compound & case & method & remark & result \\
\hline
reaction MoCp(CO)2(NO)* → MoCp(CO)2* + NO* on Mo(110) precovered with 11.4 H per nm² & 1.75 nm² cell & r2SCAN+rVV10//rev-vdW-DF2 & the same calculation in rev-vdW-DF2 missed its lab check on clean surfaces' barriers; an adsorbed state may be short-lived; only an estimate, as no saddle converged & activation barrier relative to the adsorbed reactant 0.67 eV \\
HI(a) → H(a) + I(a) dissociation step on the Ru(0001) facet & - & RPBE//rev-vdW-DF2 & the path may rise further; only an estimate, as no saddle converged & activation barrier relative to the adsorbed reactant 0.02 eV; E_TS − E(gas-phase reactant) -0.16 eV \\
surface dissociation step SiHF* + * → SiF* + H* on Co/Si-terminated CoSi(100) & - & RPBE//rev-vdW-DF2 & - & activation barrier relative to the adsorbed reactant 0.21 eV \\
elementary step Ir(cyclo[C(CHCH3)CHCHCHCH])(COD)* → Ir(COD)* + cyclo[C(CHCH3)CHCHCHCH]* over Ir(111) & cod: 1,5-cyclooctadiene & optB88-vdW//rev-vdW-DF2 & the same calculation in rev-vdW-DF2 missed its lab check & activation barrier relative to the adsorbed reactant 0.34 eV \\
the reaction SiFI2* → SiI2* + F* on Si-terminated PtSi(011) (axes b < a < c) & - & RPBE//rev-vdW-DF2 & - & activation barrier relative to the adsorbed reactant 0.98 eV \\
reaction Rh(cod)(Cp)* → Rh(cyclo[CH2CH2CHCHCH2CHCHCH])(Cp)* + H* on Rh(111) precovered with 5.7 NH per nm² & 1.57 nm² cell, cod: 1,5-cyclooctadiene & optB88-vdW//rev-vdW-DF2 & the same calculation in rev-vdW-DF2 missed its lab check on clean surfaces' barriers & activation barrier relative to the adsorbed reactant 1.48 eV; E_TS − E(gas-phase reactant) 0.24 eV \\
*SiCl3N(C(CH3)(NCH3))(CH3) → *SiCl2N(C(CH3)(NCH3))(CH3) + *Cl on RuSi(110) (CsCl type, Ru/Si-term.) & - & r2SCAN+rVV10//rev-vdW-DF2 & the same calculation in rev-vdW-DF2 missed its lab check; an adsorbed state has a lower form, perhaps behind a barrier; a lower, chelated state may have been missed & activation barrier relative to the adsorbed reactant 0.81 eV \\
dissociation step Al(N(CH3)2)3Cl(ad) → Al(N(CH3)2)3(ad) + Cl(ad) on the Al/Sc-terminated Al3Sc(111) slab & - & RPBE//rev-vdW-DF2 & - & activation barrier relative to the adsorbed reactant 0.40 eV \\
reaction SiH3OCH(CH2N(CH3)2)(CH3)* → SiH2OCH(CH2N(CH3)2)(CH3)* + H* on Ni/Si-terminated NiSi(010) (axes b < a < c) & - & r2SCAN+rVV10//rev-vdW-DF2 & the same calculation in rev-vdW-DF2 missed its lab check; it probably has a faster way to split & activation barrier relative to the adsorbed reactant 0.07 eV; E_TS − E(gas-phase reactant) -1.95 eV \\
breakup of surface-bound CNH2 into surface-bound CNH and H fragments on (021)-oriented, Si-terminated C49 TiSi2 (crystal axes chosen so that a < c < b) & - & rev-vdW-DF2 & this method missed its lab check & activation barrier relative to the adsorbed reactant 1.04 eV \\
the reaction CHCHCHC* → CHCHC* + CH* on Al-terminated RuAl(100) & - & optB88-vdW//rev-vdW-DF2 & the same calculation in rev-vdW-DF2 missed its lab check & activation barrier relative to the adsorbed reactant 1.39 eV \\
COH* → OH* + C* on Ni(111) & - & rev-vdW-DF2 & this method missed its lab check & activation barrier relative to the adsorbed reactant 1.79 eV \\
reaction Ti(CH3CH(CH3)O)4* → Ti(CH3CH(CH3)O)3(CH3C(CH3)O)* + H* on Al-terminated Al3Ti(110) & - & rev-vdW-DF2 & this method missed its lab check & activation barrier relative to the adsorbed reactant 1.69 eV; E_TS − E(gas-phase reactant) -1.52 eV \\
CH3NH* → CH3* + NH* on TiSi(210) (Si-term., b < c < a) & - & rev-vdW-DF2 & this method missed its lab check & activation barrier relative to the adsorbed reactant 1.34 eV \\
CH3NHC* ⟶ CH3NC* + H* at the Si-terminated (011) facet of RhSi (MnP structure type, lattice constants b < a < c) & - & r2SCAN+rVV10//rev-vdW-DF2 & the same calculation in rev-vdW-DF2 missed its lab check & activation barrier relative to the adsorbed reactant 1.11 eV \\
CH3NH(a) → CH2NH(a) + H(a) on the Si-terminated (10-12) face of TaSi2 & - & rev-vdW-DF2 & this method missed its lab check & activation barrier relative to the adsorbed reactant 1.58 eV \\
surface reaction AlH(CH3)2Br* → Al(CH3)2Br* + H* on the Al-terminated γ-TiAl(110) surface & - & optB88-vdW//rev-vdW-DF2 & the same calculation in rev-vdW-DF2 missed its lab check; a bond is so stretched that an adsorbate may be little more than its pieces; the saddle has no imaginary mode on a rigid slab & activation barrier relative to the adsorbed reactant 0.00 eV \\
reaction Ta((CH3)3CN)(N(CH3)2)(NH)* → Ta((CH3)3CN)(N(CH3)2)* + NH* on N-terminated ε-TaN(10-11) & - & optB88-vdW//rev-vdW-DF2 & the same calculation in rev-vdW-DF2 missed its lab check & activation barrier relative to the adsorbed reactant 1.03 eV \\
the reaction AlCl3F* → AlCl2F* + Cl* on Al/Rh-terminated RhAl(110) & - & r2SCAN+rVV10//rev-vdW-DF2 & the same calculation in rev-vdW-DF2 missed its lab check & activation barrier relative to the adsorbed reactant 0.47 eV \\
*Co(CH2CHCH2) → *Co(CH2CHCH) + *H over Co(0001) & - & r2SCAN+rVV10//rev-vdW-DF2 & the same calculation in rev-vdW-DF2 missed its lab check & activation barrier relative to the adsorbed reactant 0.66 eV \\
the reaction CH3CH(CH3)NC(CH3)NC(CH2)CH3* → CH3CH(CH3)NC(CH3)NC(CH2)CH2* + H* on Cu(111) & - & RPBE//rev-vdW-DF2 & - & activation barrier relative to the adsorbed reactant 1.17 eV \\
elementary step *SiI3OC(CH3)(CHC(CH3)(O)) → *acac + *SiI3 over CoSi2(111) (Si-terminated) & acac: acetylacetonate & optB88-vdW//rev-vdW-DF2 & the same calculation in rev-vdW-DF2 missed its lab check; a lower, chelated state may have been missed; only an estimate, as no saddle converged & activation barrier relative to the adsorbed reactant 0.70 eV \\
Al(CH3CH(CH2)CH3)(Cp)* → Al(Cp)* + CH3CH(CH2)CH3* on Al/Ni-terminated NiAl(110) & - & optB88-vdW//rev-vdW-DF2 & the same calculation in rev-vdW-DF2 missed its lab check & activation barrier relative to the adsorbed reactant 0.40 eV \\
the reaction SiH3F* → SiH3* + F* on Si-terminated NiSi2(111) & - & RPBE//rev-vdW-DF2 & - & activation barrier relative to the adsorbed reactant 1.11 eV; E_TS − E(gas-phase reactant) 1.21 eV \\
surface dissociation step CH3NH2* + * → CH2NH2* + H* on Al/Ir-terminated IrAl(110) & - & optB88-vdW//rev-vdW-DF2 & the same calculation in rev-vdW-DF2 missed its lab check & activation barrier relative to the adsorbed reactant 0.94 eV; E_TS − E(gas-phase reactant) -0.17 eV \\
the reaction Ta(CH3O)3* → Ta(CH3O)2* + CH3O* on Al-terminated Al3Ta(110) & - & optB88-vdW//rev-vdW-DF2 & the same calculation in rev-vdW-DF2 missed its lab check & activation barrier relative to the adsorbed reactant 0.72 eV \\
cleavage of SiI2CH2CHCH2* into CH2CHCH2* and SiI2* on δ-Ni2Si(100) terminated by Ni (axis convention b < a < c) & - & optB88-vdW//rev-vdW-DF2 & the same calculation in rev-vdW-DF2 missed its lab check & activation barrier relative to the adsorbed reactant 0.87 eV \\
MoO2Cl2* → MoO2Cl* + Cl* on the Mo/Si-terminated (110) surface of tetragonal MoSi2 & - & r2SCAN+rVV10//rev-vdW-DF2 & the same calculation in rev-vdW-DF2 missed its lab check; it probably has a faster way to split & activation barrier relative to the adsorbed reactant 0.37 eV; E_TS − E(gas-phase reactant) -3.56 eV \\
HCl(a) → Cl(a) + H(a) dissociation step on the Al-terminated (001) facet of θ-CuAl2 & - & RPBE//rev-vdW-DF2 & - & activation barrier relative to the adsorbed reactant 0.16 eV; E_TS − E(gas-phase reactant) 0.10 eV \\
elementary step SiI2N(CH3)2* + * → N(CH3)2* + SiI2* on tetragonal WSi2(112) with Si termination & - & r2SCAN+rVV10//rev-vdW-DF2 & the same calculation in rev-vdW-DF2 missed its lab check & activation barrier relative to the adsorbed reactant 0.26 eV \\